Simulation summary

| Crystal | Symmetry | System | Functional | Remark | Result |
|---|---|---|---|---|---|
| ZrTiCo2 | P4/mmm | P4/mmm order with 33% unlike pairs | DFT (r2SCAN) | doubtful: the cells may be in different spin or electronic states, so their differences needn't come from the stated change | DOS within ~0.4 eV of EF 0.933 states/eV per atom; energy difference ΔE with respect to the Fm-3m ordered configuration 123.5 meV per atom |
| ordered Au2Al0.5Ga0.5 | Pmc21 | - | r²SCAN+SOC | - | DOS within ~0.4 eV of EF 0.218 states/eV per atom |